formula, symmetry, method, result
CaCdTi2O6, P21/m, r2SCANh, calculated smallest valence-to-conduction band separation at the same k-point 3.54 eV; calculated band gap with SOC 3.53 eV; density ρ 5.21 g cm⁻³; energy relative to competing phases 10 meV per atom
InGaAsP, I212121, HSE06, calculated smallest valence-to-conduction band separation at the same k-point 1.33 eV